Computed values

Crystal & Space group & Case & Method & Result \\
\hline
tetragonal BaPt$_{2}$P$_{2}$ & No. 139 & neutral antisite phosphorus on the platinum sublattice (PPt), supercell of 25 atoms & HSE06 hybrid DFT & near-Fermi-level density of states (DOS, window half-width ≈ 0.4 eV) 0.260 states/eV per atom \\
monoclinic Pb$_{3}$SnSe$_{4}$ & No. 12 & (010) surface, 4.3-Å-thick slab & r2SCAN meta-GGA & average nearest-neighbour interatomic distance 2.794 Å; z$_{max}$ − z$_{min}$ of the slab's atomic positions 2.151 Å; minimum nearest-neighbour distance 2.734 Å \\